At the LAK on r2SCAN geometries level, an O atom (bonded to 2 In and 1 Ga; 2.58 Å from the defect) at interstitial H (charge -1; as H on metal; nearest metals Ga at 1.6 Å, In at 2.0 Å, Ga at 2.9 Å, Ga at 3.1 Å and Ga at 3.1 Å) in InGaZnO4 (amorphous, low density, 5.24 g/cm³) (remark: such values missed their lab check; a learned potential made the glass; usually not the lowest form at this charge) shows a quadrupole coupling C_Q of ¹⁷O of 5.02 MHz. At the DFT-r2SCAN level, an O atom (bonded to 2 In and 1 Ga; to 2 In, 1 Ga and 1 Zn without the defect; 3.74 Å from the defect) at interstitial H (charge +1; as a hydroxyl; nearest metals Ga at 2.3 Å, Ga at 2.4 Å, Ga at 2.6 Å, Zn at 2.7 Å and In at 2.7 Å) in non-crystalline In–Ga–Zn oxide with [In]:[Ga]:[Zn] = 2:2:1 (remark: such values missed their lab check; a learned potential made the glass; the sign means little, as η is near 1) shows a quadrupole coupling C_Q of ¹⁷O of -4.34 MHz and a field-gradient asymmetry η of 0.94.